[r2SCAN shifted to the HSE06 gap] orthorhombic NaGaOS (space group Pmc2₁, orthorhombic): photon energy at which the direct absorption coefficient reaches 1 μm⁻¹ = 4.19 eV, theoretical offset of the absorption onset above the band gap = 0.12 eV, photon energy at which the direct absorption coefficient reaches 10 μm⁻¹ = 4.86 eV, absorption coefficient at 589 nm from direct transitions = 0.00 per μm, ideal PCE at 0.5 μm absorber thickness (direct transitions only) = 0.0 %
[r2SCAN+U shifted to the HSE06 gap] monoclinic AgFeF₅ (space group C2/c, monoclinic): photon energy at which the direct absorption coefficient reaches 1 μm⁻¹ = 3.19 eV, theoretical offset of the absorption onset above the band gap = 0.24 eV, photon energy at which the direct absorption coefficient reaches 10 μm⁻¹ = 3.57 eV, absorption coefficient at 589 nm from direct transitions = 0.00 per μm, ideal PCE at 0.5 μm absorber thickness (direct transitions only) = 2.6 %
[r2SCAN shifted to the HSE06 gap] rhombohedral Rb₃(B₁₂H₁₂)Br (space group R3̄m, rhombohedral): photon energy at which the direct absorption coefficient reaches 1 μm⁻¹ = 6.25 eV, theoretical offset of the absorption onset above the band gap = 0.14 eV, photon energy at which the direct absorption coefficient reaches 10 μm⁻¹ = 7.24 eV, absorption coefficient at 589 nm from direct transitions = 0.00 per μm, ideal PCE at 0.5 μm absorber thickness (direct transitions only) = 0.0 %
[r2SCAN+U shifted to the HSE06 gap] rhombohedral Cs₃Rb₃NiF₈ (space group R3̄m, rhombohedral): photon energy at which the direct absorption coefficient reaches 1 μm⁻¹ = 5.96 eV, theoretical offset of the absorption onset above the band gap = 1.23 eV, photon energy at which the direct absorption coefficient reaches 10 μm⁻¹ = 8.33 eV, absorption coefficient at 589 nm from direct transitions = 0.00 per μm, ideal PCE at 0.5 μm absorber thickness (direct transitions only) = 0.0 %
[r2SCAN shifted to the HSE06 gap] hexagonal Gd₃(SeO₃)₄F (space group P6₃mc, hexagonal): photon energy at which the direct absorption coefficient reaches 1 μm⁻¹ = 5.78 eV, theoretical offset of the absorption onset above the band gap = 0.23 eV, photon energy at which the direct absorption coefficient reaches 10 μm⁻¹ = 6.00 eV, absorption coefficient at 589 nm from direct transitions = 0.00 per μm, ideal PCE at 0.5 μm absorber thickness (direct transitions only) = 0.0 %
[r2SCAN+rVV10 shifted to the HSE06 gap] monoclinic Rb₂CeCl₄F₂ (space group C2/m, monoclinic): photon energy at which the direct absorption coefficient reaches 1 μm⁻¹ = 3.47 eV, theoretical offset of the absorption onset above the band gap = 0.21 eV, photon energy at which the direct absorption coefficient reaches 10 μm⁻¹ = 3.62 eV, absorption coefficient at 589 nm from direct transitions = 0.00 per μm, ideal PCE at 0.5 μm absorber thickness (direct transitions only) = 1.4 %
[r2SCAN+U shifted to the HSE06 gap] Li4MnW3O12 (space group P2): photon energy at which the direct absorption coefficient reaches 1 μm⁻¹ = 2.99 eV, theoretical offset of the absorption onset above the band gap = 0.19 eV, photon energy at which the direct absorption coefficient reaches 10 μm⁻¹ = 4.75 eV, absorption coefficient at 589 nm from direct transitions = 0.00 per μm, ideal PCE at 0.5 μm absorber thickness (direct transitions only) = 4.1 %
[r2SCAN+rVV10 shifted to the HSE06 gap] hexagonal KPb₂(CO₃)₂F (space group P6₃/mmc, hexagonal): photon energy at which the direct absorption coefficient reaches 1 μm⁻¹ = 5.38 eV, theoretical offset of the absorption onset above the band gap = 0.91 eV, photon energy at which the direct absorption coefficient reaches 10 μm⁻¹ = 5.57 eV, absorption coefficient at 589 nm from direct transitions = 0.00 per μm, ideal PCE at 0.5 μm absorber thickness (direct transitions only) = 0.0 %
[r2SCAN+rVV10 shifted to the HSE06 gap] tetragonal CeGdO₂Br₂ (space group P4mm, tetragonal): photon energy at which the direct absorption coefficient reaches 1 μm⁻¹ = 4.07 eV, theoretical offset of the absorption onset above the band gap = 0.69 eV, photon energy at which the direct absorption coefficient reaches 10 μm⁻¹ = 7.24 eV, absorption coefficient at 589 nm from direct transitions = 0.00 per μm, ideal PCE at 0.5 μm absorber thickness (direct transitions only) = 0.3 %
[r2SCAN shifted to the HSE06 gap + SOC] tetragonal Cs₄TlI₅ (space group I4, tetragonal): photon energy at which the direct absorption coefficient reaches 1 μm⁻¹ = 3.82 eV, theoretical offset of the absorption onset above the band gap = 0.00 eV, photon energy at which the direct absorption coefficient reaches 10 μm⁻¹ = 3.84 eV, absorption coefficient at 589 nm from direct transitions = 0.00 per μm, ideal PCE at 0.5 μm absorber thickness (direct transitions only) = 0.2 %
[r2SCAN shifted to the HSE06 gap] monoclinic Th(SO₄)(TeO₃) (space group P2₁/c, monoclinic): photon energy at which the direct absorption coefficient reaches 1 μm⁻¹ = 5.90 eV, theoretical offset of the absorption onset above the band gap = 0.06 eV, photon energy at which the direct absorption coefficient reaches 10 μm⁻¹ = 6.04 eV, absorption coefficient at 589 nm from direct transitions = 0.00 per μm, ideal PCE at 0.5 μm absorber thickness (direct transitions only) = 0.0 %
[r2SCAN shifted to the HSE06 gap] rhombohedral Na₄Sn₂Si₃O₁₂ (space group R3̄c, rhombohedral): photon energy at which the direct absorption coefficient reaches 1 μm⁻¹ = 6.32 eV, theoretical offset of the absorption onset above the band gap = 1.10 eV, photon energy at which the direct absorption coefficient reaches 10 μm⁻¹ = 6.86 eV, absorption coefficient at 589 nm from direct transitions = 0.00 per μm, ideal PCE at 0.5 μm absorber thickness (direct transitions only) = 0.0 %
[r2SCAN shifted to the HSE06 gap] monoclinic Rb₂La₂CeO₆ (space group C2/m, monoclinic): photon energy at which the direct absorption coefficient reaches 1 μm⁻¹ = 4.58 eV, theoretical offset of the absorption onset above the band gap = 0.26 eV, photon energy at which the direct absorption coefficient reaches 10 μm⁻¹ = 4.72 eV, absorption coefficient at 589 nm from direct transitions = 0.00 per μm, ideal PCE at 0.5 μm absorber thickness (direct transitions only) = 0.0 %
[r2SCAN+rVV10 shifted to the HSE06 gap] triclinic C₉H₁₂N₄O₃ (space group P1̄, triclinic): photon energy at which the direct absorption coefficient reaches 1 μm⁻¹ = 5.22 eV, theoretical offset of the absorption onset above the band gap = 0.03 eV, photon energy at which the direct absorption coefficient reaches 10 μm⁻¹ = 5.27 eV, absorption coefficient at 589 nm from direct transitions = 0.00 per μm, ideal PCE at 0.5 μm absorber thickness (direct transitions only) = 0.0 %
[r2SCAN+rVV10 shifted to the HSE06 gap] monoclinic AlGeBr₅ (space group Cc, monoclinic): photon energy at which the direct absorption coefficient reaches 1 μm⁻¹ = 3.68 eV, theoretical offset of the absorption onset above the band gap = 0.06 eV, photon energy at which the direct absorption coefficient reaches 10 μm⁻¹ = 4.03 eV, absorption coefficient at 589 nm from direct transitions = 0.00 per μm, ideal PCE at 0.5 μm absorber thickness (direct transitions only) = 0.6 %
[r2SCAN shifted to the HSE06 gap] hexagonal Ba₅Y₂Al₂ZrO₁₃ (space group P6₃/mmc, hexagonal): photon energy at which the direct absorption coefficient reaches 1 μm⁻¹ = 4.37 eV, theoretical offset of the absorption onset above the band gap = 0.43 eV, photon energy at which the direct absorption coefficient reaches 10 μm⁻¹ = 6.15 eV, absorption coefficient at 589 nm from direct transitions = 0.00 per μm, ideal PCE at 0.5 μm absorber thickness (direct transitions only) = 0.0 %